| Crystal | Case | Functional | Remark | Result |
|---|---|---|---|---|
| isolated Ru adatom on Cu(100) with 25% Pt in the top layer | - | transition-state theory on PBEsol with r2SCAN+rVV10's prefactor | not checked against measurements; the adatom is metastable, as it's lower once it enters or rearranges the surface; the added element's arrangement is assumed; the prefactor is assumed, and may be tenfold off | per-path rate constant for adatom exchange with a surface atom at 25 °C 2.8 s⁻¹; per-path rate constant for adatom exchange with a surface atom at 100 °C 770 s⁻¹; per-path rate constant for adatom exchange with a surface atom at 250 °C 470000 s⁻¹; per-path rate constant for adatom exchange with a surface atom at 400 °C 1.6e+07 s⁻¹ |
| NF3 adsorbed on OH-terminated amorphous Al2O3 (7.2 OH nm⁻²) | 0.90 intact molecules per nm² | RPBE-D3//r2SCAN+rVV10 | not checked against measurements; one small patch, and a learned potential made the glass; the surface is metastable, as it has a lower form | adsorption energy, defined as E(adsorbate/surface) − E(surface) − E(free adsorbate) -0.17 eV |
| polar orthorhombic (Pca21) HfO2 with La on 12.5% of the cation sites and compensating vacancies on 3.12% of the O sites | (111) film at 0% biaxial strain, one quasi-random Hf28La4O62 cell, single domain, axis 1 the long one and 3 along the polarization as counted from fluorite | GGA-PBEsol | not checked against measurements | out-of-plane d33,f of a substrate-clamped film -0.89 pm/V |
| perovskite (SrTiO3)_4 containing 3 substitutional Ba at Sr positions | lowest arrangement found, (111) film at +2% biaxial strain, space group Pm, pseudocubic axes a ≤ b ≤ c | GGA-PBEsol | not checked against measurements; for one orientation of the dopants | lattice constant a 3.998 Å; b-axis lattice constant 4.015 Å; c-axis lattice constant 4.015 Å; V/Z 64.43 Å^3; mean angle subtended at a shared anion by adjacent octahedral cations 170.8 deg; maximum absolute deviation of the lattice angles α, β, γ from 90° 1.1 deg |
| interfacial Ti at coincident Ru(0001)/3C-SiC(111) (Si-terminated) | areal solute density 1/0.76 nm⁻², commensurate 4:3 surface cells, θ = 30°, ε(SiC) = 1.4%, 1.4% | r²SCAN | this method missed its lab check; an idealized interface, with no sites tried inside the SiC; a lower, rearranged form on a fracture surface isn't counted; includes a transfer of charge that parted faces wouldn't have | ΔW_sep per solute atom (Rice-Wang), solute on the SiC fracture surface, negative for embrittlement 1.74 eV; change in ideal work of separation per unit area on solute segregation, solute remaining on the SiC surface 0.37 J m⁻² |
| gaseous Nb(NMe2)4 | name: tetrakis(dimethylamido)niobium | PBE0-D3(BJ)//ωB97X-D3(BJ) | not checked against measurements | VIE 5.61 eV; ionization energy (adiabatic) 4.85 eV |
| amorphous In-Zn-O with In:Zn = 1:1 | Zn atom (bonded to 3 O; to 4 O without the defect; 1.75 Å from the defect) at an O vacancy (charge 0; the missing O was bonded to 2 In and 1 Zn; nearest metals In at 1.7 Å, Zn at 1.7 Å, In at 1.8 Å, Zn at 3.4 Å and Zn at 3.5 Å) | r²SCAN | such values missed their lab check; a learned potential made the glass | ⁶⁷Zn quadrupolar coupling constant C_Q 31.9 MHz; asymmetry parameter η of the electric field gradient tensor 0.06 |
| amorphous In-Ga-Zn-O (In:Ga:Zn = 2:1:1) | In atom (neighbours O at 2.05, 2.06, 2.10, 2.26 and 2.27 Å; nearest metal Ga at 3.20 Å), defect-free, melt-quenched sample 1 | r²SCAN | not checked against measurements; a learned potential made the glass | initial-state In 1s core-level binding energy shift relative to the In average in the defect-free film 0.14 eV |
| HfHCl* dissociation to HfCl* + H* on the HfN(100) surface exposing both Hf and N | - | r2SCAN+rVV10//rev-vdW-DF2 | this method puts whole depositions too far uphill; the program warned about an electronic state | reaction energy for separately adsorbed reactants and products 0.86 eV |
| gas-phase reaction ZnH(CF3) → Zn(CF3) + H | - | a collision-limit estimate on ωB97M-V//PBE0-D3(BJ) | not checked against measurements | log10(k∞,max/s⁻¹) at 200 °C -20.0; log10(k∞,max/s⁻¹) at 300 °C -13.6; log10(k∞,max/s⁻¹) at 400 °C -9.1 |
| bare (110) face of tungsten | reaction AlEt3 → C6H14Al* + H* (by C-H scission; AlEt3 = triethylaluminium) at a full inhibitor layer of (dimethylamino)trimethylsilane (bound by SiMe3(NMe2) → SiC5H14N* + ½ H2; 2.0 per nm²), surface cell area 1.48 nm², p = 10 Pa | transition-state theory on r2SCAN+rVV10 | not checked against measurements; from a constrained structure, not a true saddle; the top may be a constrained point on the way into the layer; with estimated vibrations | Arrhenius activation energy of the surface reaction starting from the adsorbed state at 250 °C 0.86 eV; log10 of the prefactor of the reaction from the adsorbed state in s⁻¹ at 250 °C 12.1; log10 of the forward rate constant from the adsorbed state (s⁻¹) at 250 °C 3.8; log k_b (base 10, backward reaction, s⁻¹) at 250 °C -0.3; lg of the reactive collision probability at the surface at 250 °C -8.4 |
| WCl5 adsorbate on a hydroxylated monoclinic ZrO2(-111) surface with a bridging OH coverage of 4.5 per nm² | 0.75 intact molecules per nm² | HSE06-D3//r2SCAN+rVV10 | not checked against measurements; a bond of the surface opens | adsorption energy, defined as E(adsorbate/surface) − E(surface) − E(free adsorbate) -3.80 eV |